Q: What does GGA-PBEsol give for the (110) face of Fe3Co2Pd in P4/mmm (film 7.7 angstroms in thickness)?
A: The mean distance to the nearest neighbour is 2.398 Å, the distance between the film's outermost nuclei is 5.933 Å and the shortest distance between two atoms is 2.322 Å.

Task: estimate the vdW-DF-cx result for a Se dopant on a N site (next to 1 Al, 2 Ga and 1 Sc) in ScGa2AlN4 in Amm2 (substitution level 1/16) (remark: doubtful: it includes the strain energy of another functional's geometry).
Answer: substitution energy 3.33 eV

Q: What does SevenNet-l3i5+D3(BJ) (machine-learned potential) give for Cd5SeS2Te2 in Cm?
A: The volume is 29.3 Å³/atom.

Task: estimate the GGA-PBEsol result for a Mn dopant on a Co site (site 1 of 2) in Co4NiSi10 in I4/mmm (x_Mn = 25%).
Answer: lattice constant a 3.708 Å, lattice constant c 27.92 Å, mean distance from the doped site to its 8 nearest neighbours 2.407 Å and change in volume per atom 1.946 %